With PBEsol+D3(BJ), we obtain for CNNaO (#63) (remark: doubtful: it includes the strain energy of another functional's geometry) an enthalpy of formation of -0.21 eV atom⁻¹.

Calculations on Hg2Se5Zn3 (#160) with r²SCAN yield an enthalpy of formation of -0.58 eV atom⁻¹.

With HSE, we obtain for Ca2O7P2 (#12) (remark: doubtful: it includes the strain energy of another functional's geometry) an enthalpy of formation of -2.94 eV atom⁻¹. When Ca2O7P2 (phase not stated) is measured, the formation enthalpy is -3336.7 kJ/mol (298 K).

With GGA-PBEsol, we obtain for BrF3K2Pd (#38) an a-axis length of 3.654 angstrom, a cell length b of 9.875 angstrom, a c-axis length of 7.763 angstrom, a density of 3.812 g/cm³ and an average nearest-neighbor distance ⟨d_NN⟩ of 2.238 angstrom.